Computed values

Formula	Space group	Functional	CIELAB lightness	CIELAB red-green coordinate a*	CIELAB yellow-blue coordinate b*	CIELAB chroma C*
BaAl3Ge3	Pm-3n	r²SCAN	74	0.00	-10	10